First-principles data

formula; case; theory; remark; ¹⁷O quadrupolar coupling constant C_Q [MHz]
non-crystalline InGaZnO4 formed by cooling at 270 kelvin per picosecond; "O atom (bonded to 1 Ga and 3 Zn; 3.82 Å from the defect) at interstitial H (charge -1; as a hydroxyl; nearest metals In at 2.5 Å, In at 2.5 Å, In at 2.8 Å, Zn at 2.8 Å and In at 3.0 Å)"; LAK on r²SCAN geometries; "such values missed their lab check; a learned potential made the glass; metals trap two of the electrons, and in HSE06 such forms are almost never as stable as charge +1"; 1.84